formula & case & functional & remark & log10 of the site-normalized net reaction rate in s⁻¹ at 150 °C, with competing channels neglected & log10 of the site-normalized net reaction rate in s⁻¹ at 250 °C, with competing channels neglected & log10 of the site-normalized net reaction rate in s⁻¹ at 350 °C, with competing channels neglected \\
\hline
bare Mo(110) slab & reaction Ru(tmm)(CO)3 → Ru(tmm)(CO)3* (between the inhibitors; Ru(tmm)(CO)3 = tricarbonyl(trimethylenemethane)ruthenium) at a full inhibitor layer of (dimethylamino)trimethylsilane (bound by SiMe3(NMe2) → SiC5H14N* + ½ H2; 2.0 per nm²), at a gas pressure of 10 Pa, in a 1.54 nm² simulation cell & transition-state theory on optB88-vdW//r²SCAN+rVV10 & not checked against measurements; from a constrained structure, not a true saddle; its electronic state is in doubt; the inhibitors move aside, over an unknown barrier; the top may be a constrained point on the way into the layer; with estimated vibrations & -4.1 & -3.7 & -3.4 \\